Simulation summary

With EV93, we obtain for RhNiCuGa (110) (F4̄3m) (8.2 Å thick film) (remark: doubtful) a density of states within about 0.2 eV of the Fermi energy of 0.772 states/eV per atom. With PBEsol, we obtain for Sc₂Sb (101) (P4/nmm) (7.3 Å thick film) a density of states within about 0.2 eV of the Fermi energy of 1.309 states/eV per atom. Calculations on PdNiIn₃ (101̄0) (P3̄m1) (11.5 Å thick film) with r2SCAN+rVV10 yield a density of states within about 0.2 eV of the Fermi energy of 0.443 states/eV per atom. Calculations on TaNb₂VN₄ (112̄0) (P3m1) (7.2 Å thick film) with PBEsol yield a density of states within about 0.2 eV of the Fermi energy of 0.442 states/eV per atom, a spin polarization near the Fermi level of -7.64 % and a largest local magnetic moment (spin contribution) of 0.747 Bohr magnetons.